DFT (PBEsol) gives H at the (11-21)[1-100] symmetric tilt grain boundary in hcp Ru (one solute atom per 0.84 nm²) (remark: the same calculation in r2SCAN missed its lab check) a segregation energy at the most stable site, relative to an interstitial site in bulk Ru (negative = favorable segregation) of 0.01 eV.